r²SCAN run on Fe4GaAl3 (Pmmm, No. 47) finished: first-neighbor distance r(Fe–Fe) = 2.61 Å, Ga–Al nearest-neighbor distance = 2.61 Å, Fe–Al nearest-neighbor distance = 2.62 Å